Formula	Case	Theory	Remark	Average ICOHP of the Br-Mo bonds for added Br coordinated to 1 Mo [eV]	Average Br–Mo ICOBI of added Br atoms coordinated to 1 Mo
α-MoO3(010) following HBr adsorption on the bare surface to θ = 5.4 nm⁻²	1.29 nm² slab cell	r2SCAN+rVV10	a rebuilt layer, which a real surface needn't reach; from a provisional projection; the slab may be too thin	-4.30	0.89